First-principles data

Ti2NbCN2 in R-3m by anisotropic Eliashberg theory in r2SCAN → T_c (anisotropic Eliashberg, r2SCAN) 4.6 K
Li4ON2 in Imm2 by anisotropic Eliashberg theory in r2SCAN → T_c (anisotropic Eliashberg, r2SCAN) 0.0 K
WIrPt in Imm2 by anisotropic Eliashberg theory in r2SCAN → T_c (anisotropic Eliashberg, r2SCAN) 1.5 K
Sc6O5N in P-3m1 by anisotropic Eliashberg theory in r2SCAN → T_c (anisotropic Eliashberg, r2SCAN) 14.8 K